DFT results

Calculations on the ordered Sn₀.₅Ge₀.₅O₂ (100) surface in P4̄2₁m (thickness t = 4.6 Å) with DFT (PBEsol) yield a surface energy of 1.09 J/m². With DFT (PBE), we obtain for the Pt₃Al (101) surface in I4/mcm (thickness t = 8.9 Å) a work function of 5.21 eV. With SevenNet-l3i5 (machine-learned potential), we obtain for FePd2Pt in Fmmm an energy of formation of -0.10 eV per atom. With DFT (PBE), we obtain for Mg4CdS5 in R3m a mean electron mass of 0.25 electron masses. Calculations on Ga₄Sc₃AlP₈ in Fmm2 with SCAN (remark: doubtful: it includes the strain energy of another functional's geometry) yield an energy of formation of -0.70 eV per atom. With vdW-DF-C09, we obtain for a (001) film of MgHg₂ (approximately 14 Å thick, indexed in the ordered unit cell, with Cd on the outermost Hg sites) a work function of 3.73 eV. Calculations on KLiTaNbO6 in F-43m with DFT (PBEsol) (remark: doubtful) yield a hole mass (harmonic mean over directions) of 1.530 m_e. Calculations on SrCaZnN₂ in Cmcm with DFT (PBEsol) yield a volume of 17.2 Å³ per atom.